First-principles data

Formula & Space group & System & Theory & Remark & Result \\
\hline
rhombohedral Y$_8$GeP$_3$S$_4$ & R-3m, no. 166 & - & TM & doubtful & electronic density of states near the Fermi level (within about 0.4 eV) 0.267 states/eV per atom \\
tetragonal ScHfSb & P4/nmm, no. 129 & W on the Sc site (W$_\text{Sc}$), substitution level 1/8 & GGA-PBEsol & - & electronic density of states near the Fermi level (within about 0.4 eV) 0.781 states/eV per atom \\
Zr2TiO4 & Fmmm & - & r2SCAN+rVV10 & - & electronic density of states near the Fermi level (within about 0.4 eV) 0.328 states/eV per atom \\
D019 Ni$_3$In & - & Sn on the Ni site (Sn$_\text{Ni}$), substitution level 1/18 & DFT-LDA & - & electronic density of states near the Fermi level (within about 0.4 eV) 0.994 states/eV per atom; maximum site-projected spin moment 0.000 Bohr magnetons \\
monoclinic Ti$_3$Bi & C2/c, no. 15 & Hf on the Ti site (Hf$_\text{Ti}$) (10-fold site), substitution level 1/24 & optB88-vdW & - & electronic density of states near the Fermi level (within about 0.4 eV) 1.114 states/eV per atom \\
trigonal ordered TaW$_{0.5}$Mo$_{0.5}$S$_4$ & P3m1, no. 156 & neutral S antisite on the W site (S$_\text{W}$), simulation box of 48 atoms & GGA-PBEsol & - & electronic density of states near the Fermi level (within about 0.4 eV) 0.415 states/eV per atom \\
orthorhombic NiCo$_3$B$_2$ & Fmm2, no. 42 & - & mBEEF & - & electronic density of states near the Fermi level (within about 0.4 eV) 0.589 states/eV per atom; spin polarisation near the Fermi level -40.30 %; maximum site-projected spin moment 1.334 Bohr magnetons \\
tetragonal YScSn & P4/nmm, no. 129 & neutral Sc antisite on the Sn site (Sc$_\text{Sn}$), simulation box of 24 atoms & vdW-DF3-opt2 & - & electronic density of states near the Fermi level (within about 0.4 eV) 1.148 states/eV per atom \\
orthorhombic Au$_2$Cu & Pnma, no. 62 & - & WC & - & electronic density of states near the Fermi level (within about 0.4 eV) 0.316 states/eV per atom \\
SrZnGa3 & Fmm2 & - & GGA-PBEsol & - & electronic density of states near the Fermi level (within about 0.4 eV) 0.322 states/eV per atom; G$_H$ 32.77 GPa; E$_{Hill}$ 82.55 GPa; Poisson's ratio (Hill) 0.260; aggregate compressional wave velocity V$_P$ 4.100 km/s; transverse acoustic velocity v$_T$ in polycrystalline form 2.337 km/s \\
tetragonal TiRhPdGa & I-4m2, no. 119 & In on the Ga site (In$_\text{Ga}$), substitution level 1/8 & rMS-RPBEl & - & electronic density of states near the Fermi level (within about 0.4 eV) 0.484 states/eV per atom \\
Y3Au2Al & P4/mmm & - & WC & - & electronic density of states near the Fermi level (within about 0.4 eV) 0.642 states/eV per atom \\